First-principles data

[r2SCAN] Cd2Hg3S2Te3 (Cm): lattice parameter a = 23.21 Å, lattice parameter b = 4.461 Å, lattice parameter c = 6.259 Å, density = 6.772 g/cm3, average distance from each atom to its closest neighbor = 2.673 Å, ∠(a, c) of the conventional cell = 105.5 deg
[r2SCAN] Sr2Cu2Al (R-3m): lattice parameter a = 4.268 Å, lattice parameter c = 27.83 Å, density = 3.737 g/cm3, average distance from each atom to its closest neighbor = 2.686 Å, shortest Cu nearest-neighbour distance = 2.496 Å, maximum distance from Cu to its first-shell neighbors = 2.590 Å